{"formula": "strontium indium arsenide (SrIn2As2)", "sg": "P63/mmc, no. 194", "case": "at 600 K", "xc": "r2SCAN+rVV10", "median heat-carrier MFP [nm]": 18, "median vg of heat-carrying phonons [km/s]": 2.0, "median lifetime of the phonons responsible for heat conduction [ps]": 10}